{"formula": "monoclinic Sr2SeS2", "sg": "C2/m", "xc": "r²SCAN", "effective mass of electrons [m0]": 0.36}
{"formula": "monoclinic BiSeI", "sg": "C2/m", "xc": "LDA", "effective mass of electrons [m0]": 0.18}